DFT results

amorphous InGaZnO4 (cooled at 3 K/ps), O atom (of a hydroxyl; neighbours Zn at 1.97 Å (which has 4 O), In at 2.12 Å (6 O); H at 0.971 Å; 0.97 Å from the defect) at interstitial H (charge +1; as a hydroxyl; nearest metals Zn at 2.4 Å, In at 2.7 Å, Zn at 2.9 Å, Ga at 3.0 Å and Zn at 3.0 Å), 1 eV broadening, energy scale calibrated to ZnO's measured peak; r2SCAN with half a core hole (remark: such values missed their lab check; a learned potential made the glass; includes a lasting rearrangement of the glass); onset of the O K-edge absorption (where the cross-section reaches 0.25 Mb) 533.43 eV; centroid of the O K-edge absorption (over 528 to 548 eV) 540.05 eV; peak energy of the O K-edge absorption (1st of 3 peaks) 538.9 eV; peak energy of the O K-edge absorption (2nd of 3 peaks) 544.0 eV; peak energy of the O K-edge absorption (3rd of 3 peaks) 546.7 eV